According to transition-state theory on RPBE//r²SCAN+rVV10, the reaction O-H* + Si2Cl6 → O-Si(SiCl3)Cl2* + HCl (first ligand exchange; SiCl3 = trichlorosilyl) on amorphous SiO<sub>2</sub> with 4.1 OH/nm² (1.45 nm² cell) (remark: r2SCAN+rVV10 missed its lab check on barriers; one patch of a glass that a learned potential made) has a log10 of the rate of crossing the barrier in s⁻¹ (from the gas at 1 Torr, per free site, 100 °C) of -20.9, a log10 of the rate of crossing the barrier in s⁻¹ (from the gas at 1 Torr, per free site, 200 °C) of -16.7, a log10 of the rate of crossing the barrier in s⁻¹ (from the gas at 1 Torr, per free site, 300 °C) of -13.9 and a log10 of the rate of crossing the barrier in s⁻¹ (from the gas at 1 Torr, per free site, 400 °C) of -11.9.

According to transition-state theory on rev-vdW-DF2//r²SCAN+rVV10, the etch step (*Si)3Si• + SF6(g) → (*Si)3SiF + SF5(g) (the dangling bond taking F from SF6) on Si(111) with one F on each top Si atom (1.15 nm² cell) (remark: r2SCAN+rVV10 missed its lab check on barriers; semilocal DFT tends to lower or remove radicals' barriers) has a log10 of the rate of crossing the barrier in s⁻¹ (from the gas at 1 Torr, per free site, 25 °C) of 3.3, a log10 of the rate of crossing the barrier in s⁻¹ (from the gas at 1 Torr, per free site, 250 °C) of 3.4, a log10 of the rate of crossing the barrier in s⁻¹ (from the gas at 1 Torr, per free site, 600 °C) of 3.8 and a log10 of the rate constant of crossing the barrier in s⁻¹ (from the adsorbed state, 25 °C) of 11.5.

According to transition-state theory on HSE06-D3(BJ)//r²SCAN+rVV10 with a ωB97M-V cluster correction, the reaction GeH3SiH3(g) + H* → SiH3* + GeH4(g) (exchange with a surface group; the two bonds swap partners) at a surface Ge atom next to Ge on 2×1-reconstructed silicon (001) surface passivated with hydrogen (2.36 nm² cell) (remark: not checked against measurements) has a log10 of the rate of crossing the barrier in s⁻¹ (from the gas at 1 Torr, per free site, 400 °C) of -13.8, a log10 of the rate of crossing the barrier in s⁻¹ (from the gas at 1 Torr, per free site, 600 °C) of -9.9, a log10 of the rate of crossing the barrier in s⁻¹ (from the gas at 1 Torr, per free site, 800 °C) of -7.5, a log10 of the rate of crossing the barrier in s⁻¹ (from the gas at 1 Torr, per free site, 1000 °C) of -5.7, a log10 of the rate constant of crossing the barrier in s⁻¹ (from the adsorbed state, 400 °C) of -6.1 and a log10 of the rate constant of crossing the barrier in s⁻¹ (from the adsorbed state, 600 °C) of -1.6.

According to transition-state theory on HSE06-D3(BJ)//r²SCAN+rVV10 with a ωB97M-V cluster correction, the etch step (*Ge)3GeCl + NH3(g) → (*Ge)3Ge(NH2) + HCl(g) (NH3 replacing Cl) on Cl-terminated Ge(111) (one Cl per surface Ge atom) (1.25 nm² cell) (remark: r2SCAN+rVV10 missed its lab check on barriers; other bonds change too) has a log10 of the rate of crossing the barrier in s⁻¹ (from the gas at 1 Torr, per free site, 25 °C) of -9.7, a log10 of the rate of crossing the barrier in s⁻¹ (from the gas at 1 Torr, per free site, 250 °C) of -4.8, a log10 of the rate of crossing the barrier in s⁻¹ (from the gas at 1 Torr, per free site, 600 °C) of -2.1 and a log10 of the rate constant of crossing the barrier in s⁻¹ (from the adsorbed state, 25 °C) of -2.9.